Calculated properties

| Formula | Space group | Case | Functional | Remark | Result |
|---|---|---|---|---|---|
| β-gallium oxide | - | Ga interstitial | DFT-HSE06 | shallow levels aren't counted | highest stable charge state q_max 3 e; lowest stable q 1 e |
| monoclinic hafnium oxide | - | pair made of a vacancy on the O sublattice and a substitutional Lu impurity at the Hf site | DFT-HSE06 | shallow levels aren't counted | highest stable charge state q_max 1 e; lowest stable q -2 e |
| diamond cubic silicon | #227 | pair made of an interstitial H atom and substitutional P | DFT-HSE06 | shallow levels aren't counted | highest stable charge state q_max 2 e; lowest stable q 0 e |
| BN | F-43m | B vacancy | DFT-HSE06 | shallow levels aren't counted | highest stable charge state q_max 1 e |
| rutile tin dioxide | - | pair made of a substitutional Zn impurity at the Sn site and a substitutional Nb impurity at the Sn site | DFT-HSE06 | shallow levels aren't counted | highest stable charge state q_max 1 e; lowest stable q -1 e |
| α-calcium fluoride | - | substitutional Na impurity at the Ca site | DFT-HSE06 | shallow levels aren't counted | highest stable charge state q_max 1 e; lowest stable q -1 e |
| 4H-silicon carbide | #186 | pair made of a substitutional P impurity at the Si site and a substitutional P impurity at the Si site | DFT-HSE06 | shallow levels aren't counted | highest stable charge state q_max 2 e; lowest stable q 0 e |
| hexagonal gallium nitride | - | pair made of a substitutional O impurity at the N site and a substitutional C impurity at the Ga site | DFT-HSE06 | shallow levels aren't counted | highest stable charge state q_max 2 e; lowest stable q 1 e |